Calculated properties

| crystal | case | functional | average cerium–chlorine bond length [Å] | average Ce–OH bond length [Å] | ⟨r(Ce–OH2)⟩ [Å] | number of H-bonds donated by the solute to the outer waters | count of accepted hydrogen bonds from outer-sphere water |
|---|---|---|---|---|---|---|---|
| CeCl₂(OH)(H₂O)₄⁺ (aq) | pentagonal bipyramidal, S = 0 | B3LYP-D4/C-PCM with 12 explicit outer waters | 2.700 | 2.094 | 2.454 | 8 | 3 |